DFT results

At the RPBE-D3(0) on r²SCAN+rVV10 geometries level, single Cl2 molecule + free-standing graphene with a 6-atom, single-hexagon pore (dissociated and chemisorbed) (remark: one such state, which may not be the lowest) shows a maximum magnitude of an atomic moment opposed to the main moment, PAW-sphere integrated of 0.50 Bohr magnetons and a largest per-atom magnetic moment, absolute size within its PAW sphere of 0.50 Bohr magnetons.